First-principles data

crystal	space group	system	functional	remark	formation energy [eV]
TiMoAl4	I-4m2, No. 119	neutral vacancy on the aluminum sublattice (next to 8 Al and 4 Mo), 48-site supercell, all Δμ = 0 relative to the elemental phases	r2SCAN meta-GGA	-	1.5
ordered InP0.125As0.375Sb0.5	Pm, No. 6	neutral vacancy on the arsenic sublattice (site 3 of 3), 32-site supercell, all Δμ = 0 relative to the elemental phases	MACE-MPA-0+D3(BJ) (machine-learned potential)	-	1.5
Nb3W4	R3, No. 146	neutral vacancy on the tungsten sublattice (site 2 of 2), in the niobium-rich limit, using a cell of 35 atoms	r2SCAN meta-GGA	-	4.1
MoPd6Al	P4/mmm, No. 123	neutral vacancy on the molybdenum sublattice, 32-site supercell, all Δμ = 0 relative to the elemental phases	HSE06 hybrid DFT	doubtful: it includes the strain energy of another functional's geometry	0.3